{"compound": "Th segregated at the Σ3 (112)[1-10] symmetric tilt grain boundary in fcc Ir", "system": "substituting for Ir 0.5 Å from the boundary plane, one solute atom per 0.72 nm²", "method": "r²SCAN", "remark": "this method missed its lab check", "energy change on moving the solute from a substitutional site in bulk Ir to the segregation site [eV]": -1.36}